Crystal, System, Method, Remark, net Nb loading per cycle at T = 200 °C [atoms/nm²], net Si loading per cycle at T = 200 °C [atoms/nm²]
"thermal ALD of NbSi2 on Si-terminated NbSi2(10-12) from NbCl5, then Si2Cl6, then H2", "doses: 10 Pa for 2 s then 100 Pa for 10 s then 100 Pa for 10 s, with 5 s purges", a mean-field microkinetic model on r2SCAN+rVV10//rev-vdW-DF2 (worse than guessing on published processes), "this model missed its lab check; some by-products' volatility is assumed; saturation is unsure, as dense layers rebuild the surface; etching; that may be false, as this functional puts deposition too far uphill", -0.35, -0.71